Calculated properties

| Formula | Space group | Case | Method | Result |
|---|---|---|---|---|
| PdBaSe₂ | No. 63 | - | PET-OMat-S+D3(BJ) (machine-learned potential) | Debye temperature Θ_D from the average sound velocity 188.3 K |
| Al₂ZnBa | No. 166 | (112̄0) slab, 4.3 Å slab | r2SCAN | work function 3.39 eV |
| Al₃In₃N₄As₂ | No. 8 | neutral point defect Va(N) (next to 3 Al), 36-atom simulation cell | r2SCAN | average outward breathing displacement of the defect's nearest neighbours 0.577 angstrom; maximum change in position of a host atom 1.126 angstrom |
| CsCo2P2 | I4/mmm | - | HSE06 | calculated bandgap energy 0.00 eV |
| VRb₂F₂Br₄ | No. 139 | - | TASK | total magnetic moment per atom 0.11 Bohr magnetons per atom |
| SnCdPAs | No. 24 | point defect Ge(As), 1 of 10 replaced | r²SCAN+D3(BJ) | substitutional energy 1.30 eV |
| ilmenite-type ZnSiO₃ | - | point defect Ta(Zn), 1 of 8 replaced | r2SCAN | total spin moment per cell 3 Bohr magnetons |
| Pt₃B | No. 182 | point defect Al(B), 1 of 6 replaced | MACE-MPA-0 (machine-learned potential) | substitutional energy 0.26 eV |
| TiHf₃S₆Se₂ | No. 8 | two-dimensional (2D) nanosheet, thickness 1 layer | PET-OMat-S+D3(BJ) (machine-learned potential) | cleavage energy 0.41 J m⁻² |
| IrCdRbCl₆ | No. 149 | (112̄0) slab, 13.0 Å slab | HSE06 | EA 4.68 eV |
| Pd3Cu13 | Amm2 | - | HSE12s | DOS near E_F (about ±0.4 eV) 0.202 states/eV per atom |
| Ti2VMo5N4 | Pmm2 | neutral N interstitial, 24-atom cell | LDA | DOS near E_F (about ±0.4 eV) 0.542 states/eV per atom |